First-principles data

SrLa₂AlN (space group P4/mmm, No. 123)
functional: r²SCAN+D4
volume: 26.9 Å³ per atom

BaLi₂AlS₄ (space group I222, No. 23)
functional: PET-OMAD-S (machine-learned potential)
volume: 21.7 Å³ per atom

Bi₂SSe₂ (space group R-3m, No. 166)
functional: optB86b-vdW
volume: 27.8 Å³ per atom

Ga₃AlP₂Sb₂ (space group P3m1, No. 156)
functional: MS-PBEl
volume: 25.1 Å³ per atom